Calculated properties

[DFT-r2SCAN] trigonal Pb₄Nb₂O₉ (space group P3̄m1): calculated lowest direct band-gap energy E_dir = 2.941 eV